PET-OMAD-S (machine-learned potential) gives Ta2Rh in I4/mcm a C44 of 58.61 GPa, a VRH Poisson's ratio of 0.385, an aggregate compressional wave velocity VP of 4.343 km/s, a transverse sound velocity vt of the polycrystalline aggregate of 1.879 km/s and an elastic-constant Debye temperature TD of 247.6 K.
PET-MAD-S 1.6 (machine-learned potential) gives SrHfB2C2 in P-3m1 a C44 of 158.9 GPa, a VRH Poisson's ratio of 0.163, an aggregate compressional wave velocity VP of 7.138 km/s, a transverse sound velocity vt of the polycrystalline aggregate of 4.528 km/s and an elastic-constant Debye temperature TD of 679.2 K.
PET-OMat-S (machine-learned potential) gives K6AsBi in #187 a C44 of 4.34 GPa, a VRH Poisson's ratio of 0.291, an aggregate compressional wave velocity VP of 2.667 km/s, a transverse sound velocity vt of the polycrystalline aggregate of 1.447 km/s and an elastic-constant Debye temperature TD of 137.3 K.
EAM (force field) gives Ti3Mo2Pt in #123 a C44 of 94.31 GPa, a VRH Poisson's ratio of 0.326, an aggregate compressional wave velocity VP of 5.440 km/s, a transverse sound velocity vt of the polycrystalline aggregate of 2.762 km/s and an elastic-constant Debye temperature TD of 362.6 K.
DFT (PBEsol) gives TiIrCoGe in #119 a C44 of 73.25 GPa and a VRH Poisson's ratio of 0.359.
PET-MAD-S 1.6 (machine-learned potential) gives Mo2Al in P-3m1 a C44 of 121.8 GPa, a VRH Poisson's ratio of 0.266, an aggregate compressional wave velocity VP of 6.913 km/s, a transverse sound velocity vt of the polycrystalline aggregate of 3.902 km/s and an elastic-constant Debye temperature TD of 520.1 K.
SevenNet-l3i5 (machine-learned potential) predicts that Ru2CoAl3 in #123 has a C44 of 73.71 GPa, a VRH Poisson's ratio of 0.329, an aggregate compressional wave velocity VP of 6.532 km/s, a transverse sound velocity vt of the polycrystalline aggregate of 3.301 km/s and an elastic-constant Debye temperature TD of 470.0 K.
PET-MAD-S 1.6+D3(BJ) (machine-learned potential) gives H3SeBr in #160 (remark: doubtful: it relaxed to a cell whose proportions differ from the given one's by over 8%) a C44 of 7.94 GPa and a VRH Poisson's ratio of 0.312.
HISS predicts that CsCaHCl2 in P4/mmm has a C44 of 15.88 GPa, a VRH Poisson's ratio of 0.244, an aggregate compressional wave velocity VP of 4.052 km/s, a transverse sound velocity vt of the polycrystalline aggregate of 2.358 km/s and an elastic-constant Debye temperature TD of 258.5 K.
HSE06 hybrid DFT gives RbAu3Se2 in #164 a C44 of 5.28 GPa, a VRH Poisson's ratio of 0.318, an aggregate compressional wave velocity VP of 1.395 km/s, a transverse sound velocity vt of the polycrystalline aggregate of 0.720 km/s and an elastic-constant Debye temperature TD of 75.60 K.
EAM (force field) predicts that Ti3MoCu2 in P4/mmm (remark: doubtful: it relaxed to a cell whose proportions differ from the given one's by over 8%) has a C44 of 82.93 GPa, a VRH Poisson's ratio of 0.318, an aggregate compressional wave velocity VP of 5.477 km/s, a transverse sound velocity vt of the polycrystalline aggregate of 2.830 km/s and an elastic-constant Debye temperature TD of 379.0 K.
PET-MAD-S 1.6 (machine-learned potential) predicts that CaRhN in P4/mmm has a C44 of 29.70 GPa and a VRH Poisson's ratio of 0.329.